half-Heusler NiSnTh
functional: AM05
lowest optical phonon at the zone centre (negative if imaginary): 149.3 cm⁻¹

AlBiPd<sub>4</sub>Y<sub>4</sub> in P4/m, #83
functional: PW91
lowest optical phonon at the zone centre (negative if imaginary): 57.00 cm⁻¹

Co<sub>6</sub>MoW in P-6m2, #187
functional: MACE-MPA-0 (machine-learned potential)
lowest optical phonon at the zone centre (negative if imaginary): 119.7 cm⁻¹

MoO<sub>6</sub>Te in P4mm, #99
functional: PBEsol
lowest optical phonon at the zone centre (negative if imaginary): -105.4 cm⁻¹